Calculated properties

Calculations on MoNbSi4 [Cmme, No. 67] with PBE yield a unit cell dimension a of 4.610 Å, a b of 8.054 Å, a c-axis length of 9.190 Å, a theoretical density of 5.864 g/cm³ and a ⟨dNN⟩ of 2.645 Å.

With r²SCAN, we obtain for melilite-type MgSr2Ge2O7 (-0.5% [001] uniaxial strain) a unit cell dimension a of 8.191 Å, a c-axis length of 5.299 Å, a theoretical density of 4.268 g/cm³, a ⟨dNN⟩ of 1.902 Å, a shortest O nearest-neighbour distance of 1.730 Å and a maximum first-shell O–neighbour separation r_max of 1.936 Å.